Computed values

DFT-r2SCAN gives a Zn atom (bonded to 5 O; 3.38 Å from the defect) at interstitial H (charge -1; as H on metal; nearest metals Ga at 1.6 Å, Zn at 2.0 Å, Ga at 2.6 Å, Ga at 2.9 Å and Ga at 3.0 Å) in amorphous In-Ga-Zn oxide (In:Ga:Zn = 1:3:2) (remark: not checked against measurements; a learned potential made the glass; usually not the lowest form at this charge; without the cell's charged background, about 0.2 eV higher per unit of positive charge; with the core hole its sign may differ) an initial-state Zn 1s binding energy relative to the average for zinc in the defect-free film of -0.43 eV and a Zn 1s binding energy shift in the initial-state approximation, relative to the same atom without the defect of 0.09 eV.
DFT-r2SCAN gives Sb-substituted ZnO (P63mc, Zn-site dopant fraction 6.25%, dopant concentration 2.6×10²¹ cm⁻³) (periodic array of neutral dopants, at the undoped r2SCAN lattice, site symmetry 1, no spin-orbit coupling) (remark: not checked against measurements; another form is close in energy, and other methods may prefer it; the mass is rough, as the band is strongly mixed) a band velocity at EF normalised to the undoped value after correction for band folding by the dopant array of 0.79.
CCSD(T)//PBE0-D3(BJ) gives the gas-phase reaction Ag(hfac)(CNMe) → Ag(hfac) + CNMe (CNMe: methyl isocyanide, hfac: hexafluoroacetylacetonato) (remark: not checked against measurements) a bond dissociation enthalpy (BDE) at 298 K of 145.9 kJ/mol.
RPBE on rescaled r2SCAN geometries predicts that the B–vacancy complex in cubic Cu in Fm-3m, #225 (equilibrium vacancies, 1 bar B2H6 + 1 bar H2, compound formation excluded) (remark: not checked against measurements) has a log₁₀ ceq (dissolved B atoms per host atom, T = 100 °C) of -18.7 and a log₁₀ ceq (dissolved B atoms per host atom, T = 400 °C) of -7.1.
r2SCAN+rVV10 on rescaled r2SCAN geometries predicts that interstitial S in NiSi in Pnma (S takes a site of Ni and pushes that atom out, under 1 bar each of H2S and H2, if no compound forms) (remark: not checked against measurements) has a log₁₀ ceq (dissolved S atoms per host atom, T = 100 °C) of -51.4, a log₁₀ ceq (dissolved S atoms per host atom, T = 400 °C) of -29.7 and a log₁₀ ceq (dissolved S atoms per host atom, T = 800 °C) of -19.6.
DFT-PBEsol predicts that the band of the antisymmetric Si-H stretch of SiH2 bonded to two Si (one mode per cell) at the reacting site after the step Si2H6(g) → Si2H5* + H* (at the two atoms of one dimer (bare Si and bare Si)) on clean Si0.25Ge0.75(001)-2×1 (computational cell 2.5 nm² in area) (remark: not checked against measurements; the product may have lower forms; rough, from few k-points) has a total in-plane IR intensity per cell (both components added) of 94 km/mol.
HSE06 on r2SCAN geometries gives Hf-substituted ZnO (P63mc, Zn-site dopant fraction 2.08%, dopant density 8.8×10²⁰ cm⁻³) (periodic dopants in the neutral charge state, lattice vectors of the r2SCAN-relaxed undoped host, spin-orbit effects omitted) (remark: not checked against measurements) an EV(doped) − EV(undoped) with the host cores aligned of -0.024 eV, a VBM spectral weight of 87 %, a projection of the VBM state onto Hf of 0.1 %, a CBM shift upon doping, with host-core alignment of -0.213 eV, a remaining spectral weight at the bottom of the conduction band of 99 % and a hafnium character of the conduction band edge of 1.2 %.
r2SCAN+rVV10 gives an extra F atom on the S side of free-standing Janus monolayer MoSSe in the 2H phase (remark: such values missed their lab check) a donor level (+/0) above Ev of 0.72 eV, a donor level (+/0) below Ec of 0.95 eV, an ε(+1/0) − E_vac of -5.16 eV, an acceptor level (0/-) above Ev of 1.28 eV, an acceptor level (0/-) below Ec of 0.39 eV and an ε(0/-1) − E_vac of -4.60 eV.